Computed values

| crystal | space group | theory | remark | result | experiment |
|---|---|---|---|---|---|
| Sc₂FeRh | Fm-3m, No. 225 | DFT-r2SCAN | - | magnetisation 0.00 T; size of the spin polarisation at Fermi level 0.00 %; lead of parallel spins over the best other order -211 meV per magnetic atom | - |
| AlMoO₃ | R-3, No. 148 | r²SCAN+U | - | magnetisation 0.00 T; lead of parallel spins over the best other order -463 meV per magnetic atom | - |
| MnRhSb | F-43m, No. 216 | DFT-r2SCAN | the magnetic order is undecided | magnetisation 0.76 T; size of the spin polarisation at Fermi level 5 %; lead of parallel spins over the best other order 3 meV per magnetic atom | saturation moment per atom = 1.21 μB (C1_b half-Heusler) |
| Ag₇CmTiV₇O₈F₃₂ | P1, No. 1 | DFT-r2SCAN | the magnetic order is undecided | magnetisation 0.13 T | - |